compound	symmetry	system	theory	remark	result
BaIn6Si2	P4/mmm, #123	-	LDA	-	density of states within about 0.2 eV of the Fermi level 0.455 states/eV per atom
Ga2AlN2P	Imm2, #44	-	PBEsol	-	density of states within about 0.2 eV of the Fermi level 0.056 states/eV per atom
SnTe	P63/mmc	-	LDA	-	density of states within about 0.2 eV of the Fermi level 0.163 states/eV per atom; mean Fermi velocity 5.979 10⁵ m/s
Hf3PdCu2Zn3	P-62m	-	PBEsol	doubtful	density of states within about 0.2 eV of the Fermi level 0.691 states/eV per atom
W2Hf3C5	R-3m, #166	-	r²SCAN	-	density of states within about 0.2 eV of the Fermi level 0.317 states/eV per atom
Nb4TiC4	I4/m, #87	-	r²SCAN-L	-	density of states within about 0.2 eV of the Fermi level 0.476 states/eV per atom
ZrRuCoMg	F-43m, #216	-	HISS	doubtful: a missing or small moment may come from starting with too little spin, or none	density of states within about 0.2 eV of the Fermi level 0.530 states/eV per atom; mean Fermi velocity 5.876 10⁵ m/s
In4NP2Sb	Pmm2	-	PBEsol	-	density of states within about 0.2 eV of the Fermi level 0.215 states/eV per atom
Nb2Mo2CN3	P3m1, #156	uniaxial [0001] strain of +2.4%	BLYP	-	density of states within about 0.2 eV of the Fermi level 0.380 states/eV per atom
YFe2C2	I4/mmm, #139	with the lattice vectors of LaFe2C2	AM05+U	-	density of states within about 0.2 eV of the Fermi level 0.664 states/eV per atom
Nb5MnAu4	P4/mmm, #123	-	r²SCAN	-	density of states within about 0.2 eV of the Fermi level 0.827 states/eV per atom
AuIn2	I4/mcm, #140	-	LDA	-	density of states within about 0.2 eV of the Fermi level 0.387 states/eV per atom
Cu3Ni2	P-3m1, #164	-	HSE06	-	density of states within about 0.2 eV of the Fermi level 0.309 states/eV per atom
ScPt6Ag	P4/mmm, #123	under biaxial strain of +0.8% in the (001) plane	LDA	-	density of states within about 0.2 eV of the Fermi level 0.974 states/eV per atom; energy relative to the unstrained cell 1.845 meV/atom; mean in-plane stress, positive in tension 2.356 GPa
BaYPb	I4/mmm, #139	-	PBEsol	-	density of states within about 0.2 eV of the Fermi level 0.453 states/eV per atom
RuBi2	Fm-3m, #225	-	PBEsol	-	density of states within about 0.2 eV of the Fermi level 0.692 states/eV per atom; mean Fermi velocity 5.610 10⁵ m/s; energy relative to the C2/m structure 96.42 meV/atom